Simulation summary

r²SCAN predicts that monoclinic ordered CuGa0.5Al0.5SeS(001) (C2) (terminated by CuGaSe2 over CuAlS2, from the bulk band edges) has an ionization potential of 5.29 eV. HSE06 gives rhombohedral ordered Mg0.5Zn0.5Se0.5S0.5(10-14) (R3m) (terminated by Zn over SeS, from the bulk band edges) an ionization potential of 6.37 eV. HSE06 gives rhombohedral Ba4PtO6(10-11) (R-3c) (terminated by O over 2 Ba, from the bulk band edges) an ionization potential of 3.14 eV. HSE06 predicts that the (110) surface of HfTi2Pt4Sb4 (I-42m) (ending in HfPt2Sb2 over Pt, from the bulk band edges) has an ionization potential of 5.04 eV. r2SCAN+rVV10 gives triclinic Cs(C2HO4)(C2H2O4)·2H2O(10-1) (P-1) (terminated by half a layer of H over O, half a layer of H and Cs, from the bulk band edges) an ionization potential of 5.75 eV. r²SCAN predicts that rhombohedral CaCN2(10-14) (R-3m) (terminated by N over CaC, from the bulk band edges) has an ionization potential of 5.71 eV. HSE06 gives CaAl2Si2-type BaCd2As2(10-12) (P-3m1) (terminated by half a layer of Ba over Cd, from the bulk band edges) an ionization potential of 3.44 eV. r²SCAN predicts that monoclinic Li2CoGeS4(011) (Pc) (terminated by half a layer of Li over LiS, from the bulk band edges) has an ionization potential of 5.68 eV.